Simulation summary

Bi + S dissociation channel of the isolated BiS molecule | r2SCAN-D4//ωB97X-D3(BJ) (remark: not checked against measurements) | BDE at 0 K: 3.38 eV
gas-phase dissociation HfI(NMe2) → HfI + NMe2 | CCSD(T)//ωB97X-D3(BJ) (remark: not checked against measurements) | BDE at 0 K: 4.25 eV
gas-phase dissociation TaMe4 → TaMe3 + CH3 | ωB97M-V//ωB97X-D3(BJ) (remark: not checked against measurements; a structure keeps a stray imaginary mode; a ground state's spin is unsure; spin-contaminated) | BDE at 0 K: 3.06 eV
the gas-phase dissociation NiH2 → NiH + H | PBE0-D3(BJ)//ωB97X-D3(BJ) (remark: not checked against measurements; a ground state's spin is unsure) | BDE at 0 K: 1.96 eV
gas-phase dissociation BH3(OMe2) → BH3 + Me2O | r2SCAN-D4//ωB97X-D3(BJ) (remark: not checked against measurements) | BDE at 0 K: 0.83 eV
reaction HfF(NH3)(g) → HfF(g) + NH3(g) | PBE0-D3(BJ)//ωB97X-D3(BJ) (remark: not checked against measurements) | BDE at 0 K: 0.95 eV
O atom loss from gaseous NbOCl2 to form NbCl2 | r2SCAN-D4//ωB97X-D3(BJ) (remark: not checked against measurements) | BDE at 0 K: 7.45 eV
gas-phase dissociation WCp → W + Cp | CCSD(T)//ωB97X-D3(BJ) (remark: not checked against measurements; some of this molecule's thresholds have a large triples correction; a ground state's spin is unsure; a structure keeps a stray imaginary mode) | BDE at 0 K: 3.43 eV
the gas-phase dissociation SeCl(OMe) → Se(OMe) + Cl | ωB97M-V//ωB97X-D3(BJ) (remark: not checked against measurements) | BDE at 0 K: 2.64 eV
the gas-phase dissociation AlH3(NH3) → AlH3 + NH3 | PBE0-D3(BJ)//ωB97X-D3(BJ) (remark: not checked against measurements) | BDE at 0 K: 1.16 eV
Br atom loss from gaseous SbOBr2 to form SbOBr | CCSD(T)//ωB97X-D3(BJ) (remark: not checked against measurements) | BDE at 0 K: 0.99 eV
gas-phase dissociation GaHEt → GaEt + H | B2GP-PLYP-D3(BJ)//ωB97X-D3(BJ) (remark: not checked against measurements) | BDE at 0 K: 1.60 eV
gas-phase dissociation AcOtBu → OtBu + CH3CO, parent molecule: tert-butyl acetate | PBE0-D3(BJ)//ωB97X-D3(BJ) (remark: not checked against measurements) | BDE at 0 K: 4.08 eV
reaction GeO(OH)(g) → GeO(g) + OH(g) | r2SCAN-D4//ωB97X-D3(BJ) (remark: not checked against measurements) | BDE at 0 K: 1.81 eV
gas-phase dissociation NMe2 → MeN=CH2 + H, parent molecule: dimethylaminyl radical | r2SCAN-D4//ωB97X-D3(BJ) (remark: not checked against measurements) | BDE at 0 K: 1.65 eV
gas-phase dissociation CuF(dmap) → CuF + dmap, dmap: 1-dimethylamino-2-propoxo | B2GP-PLYP-D3(BJ)//ωB97X-D3(BJ) (remark: not checked against measurements) | BDE at 0 K: 3.08 eV